Computed values

Within HISS, an O vacancy with added NH near the interface of amorphous HfO2 on amorphous In2O3 (2.4 Å into the amorphous In2O3 from interface 1) (remark: one site in one model; the passivant doesn't stay bonded at the defect; includes a wider rearrangement of the stack; its depth differs with its charge; the same calculation in HSE06 missed its lab check) is found to have a (+4/+3) charge transition level above the a-In2O3 VBM of 1.82 eV.